Simulation summary

With PBE0-D3(BJ), we obtain for the gas-phase reaction ZnCl(NEtMe) → ZnCl + NEtMe a r(Zn-N), leaving ligand, reactant geometry of 1.793 Å, a total Wiberg-Mayer bond order to the leaving ligand of 0.54, a k$_{rel}$ (relaxed force constant) of the bond undergoing dissociation of 364 N/m, a Bader charge of the leaving ligand in the reactant of -0.49 e and a vertical bond dissociation energy, electronic energy only of 280 kJ/mol.

With PBE0-D3(BJ), we obtain for the gas-phase reaction Zn(NMe2)(OH) → Zn(OH) + NMe2 a r(Zn-N), leaving ligand, reactant geometry of 1.787 Å, a total Wiberg-Mayer bond order to the leaving ligand of 0.55, a k$_{rel}$ (relaxed force constant) of the bond undergoing dissociation of 333 N/m, a Bader charge of the leaving ligand in the reactant of -0.51 e and a vertical bond dissociation energy, electronic energy only of 280 kJ/mol.

Calculations on the gas-phase reaction ZnCl(NH2) → ZnCl + NH2 with PBE0-D3(BJ) yield a r(Zn-N), leaving ligand, reactant geometry of 1.801 Å, a total Wiberg-Mayer bond order to the leaving ligand of 0.59, a k$_{rel}$ (relaxed force constant) of the bond undergoing dissociation of 307 N/m, a Bader charge of the leaving ligand in the reactant of -0.49 e and a vertical bond dissociation energy, electronic energy only of 346 kJ/mol.

Calculations on the gas-phase reaction Zn(acnac)2 → Zn(acnac) + acnac (acnac: 4-methylamino-3-penten-2-onato) with PBE0-D3(BJ) yield a r(Zn-N), leaving ligand, reactant geometry of 1.971 Å, a r(Zn-O), leaving ligand, reactant geometry of 1.943 Å, a total Wiberg-Mayer bond order to the leaving ligand of 0.46, a Bader charge of the leaving ligand in the reactant of -0.65 e and a vertical bond dissociation energy, electronic energy only of 459 kJ/mol.

With PBE0-D3(BJ), we obtain for the gas-phase reaction ZnCl(NCO) → ZnCl + NCO a r(Zn-N), leaving ligand, reactant geometry of 1.777 Å, a total Wiberg-Mayer bond order to the leaving ligand of 0.41, a k$_{rel}$ (relaxed force constant) of the bond undergoing dissociation of 325 N/m, a Bader charge of the leaving ligand in the reactant of -0.64 e and a vertical bond dissociation energy, electronic energy only of 423 kJ/mol.

With PBE0-D3(BJ), we obtain for the gas-phase reaction ZnMe(NiPr2) → ZnMe + NiPr2 a r(Zn-N), leaving ligand, reactant geometry of 1.819 Å, a total Wiberg-Mayer bond order to the leaving ligand of 0.48, a k$_{rel}$ (relaxed force constant) of the bond undergoing dissociation of 323 N/m, a Bader charge of the leaving ligand in the reactant of -0.54 e and a vertical bond dissociation energy, electronic energy only of 307 kJ/mol.

Calculations on the gas-phase reaction ZnMe2(NHMe2) → ZnMe2 + HNMe2 with PBE0-D3(BJ) yield a r(Zn-N), leaving ligand, reactant geometry of 2.342 Å, a total Wiberg-Mayer bond order to the leaving ligand of 0.09, a k$_{rel}$ (relaxed force constant) of the bond undergoing dissociation of 29 N/m, a Bader charge of the leaving ligand in the reactant of 0.07 e and a vertical bond dissociation energy, electronic energy only of 54 kJ/mol.

Calculations on the gas-phase reaction Zn(NEt2)2 → Zn(NEt2) + NEt2 with PBE0-D3(BJ) yield a r(Zn-N), leaving ligand, reactant geometry of 1.801 Å, a total Wiberg-Mayer bond order to the leaving ligand of 0.53, a k$_{rel}$ (relaxed force constant) of the bond undergoing dissociation of 347 N/m, a Bader charge of the leaving ligand in the reactant of -0.53 e and a vertical bond dissociation energy, electronic energy only of 305 kJ/mol.

With PBE0-D3(BJ), we obtain for the gas-phase reaction ZnEt2(NCMe) → ZnEt2 + MeCN (NCMe: acetonitrile) (remark: a ligand is only loosely held) a r(Zn-N), leaving ligand, reactant geometry of 2.587 Å, a total Wiberg-Mayer bond order to the leaving ligand of 0.04, a Bader charge of the leaving ligand in the reactant of 0.03 e and a vertical bond dissociation energy, electronic energy only of 26 kJ/mol.

With PBE0-D3(BJ), we obtain for the gas-phase reaction ZnMe(hmds) → ZnMe + hmds (hmds: bis(trimethylsilyl)amido) a r(Zn-N), leaving ligand, reactant geometry of 1.828 Å, a total Wiberg-Mayer bond order to the leaving ligand of 0.41, a k$_{rel}$ (relaxed force constant) of the bond undergoing dissociation of 302 N/m, a Bader charge of the leaving ligand in the reactant of -0.58 e and a vertical bond dissociation energy, electronic energy only of 400 kJ/mol.

Calculations on the gas-phase reaction ZnCl(NHMe) → ZnCl + NHMe with PBE0-D3(BJ) yield a r(Zn-N), leaving ligand, reactant geometry of 1.794 Å, a total Wiberg-Mayer bond order to the leaving ligand of 0.57, a k$_{rel}$ (relaxed force constant) of the bond undergoing dissociation of 313 N/m, a Bader charge of the leaving ligand in the reactant of -0.49 e and a vertical bond dissociation energy, electronic energy only of 306 kJ/mol.